{"formula": "Mg2Cd2CaZnS6", "sg": "#8", "xc": "PBEsol", "elastic Debye temperature θD [K]": 241.3}
{"formula": "B2 FeCo", "sg": "Pm-3m", "xc": "PBEsol", "elastic Debye temperature θD [K]": 504.6}
{"formula": "BaSnHf2O6", "sg": "#25", "xc": "PBEsol", "elastic Debye temperature θD [K]": 410.1}
{"formula": "rock-salt CrN", "sg": "Fm-3m", "xc": "PBE", "remark": "not the ground state", "elastic Debye temperature θD [K]": 662.9}
{"formula": "Li2TaAsO6", "sg": "R3", "xc": "PBE", "elastic Debye temperature θD [K]": 654.7}
{"formula": "GaB3P4", "sg": "#8", "xc": "PET-MAD-S 1.6 (machine-learned potential)", "elastic Debye temperature θD [K]": 780.5}
{"formula": "GeCuPF", "sg": "#123", "xc": "PBE", "elastic Debye temperature θD [K]": 389.6}
{"formula": "CsRbH2", "sg": "#123", "xc": "vdW-DF-C09", "elastic Debye temperature θD [K]": 202.7}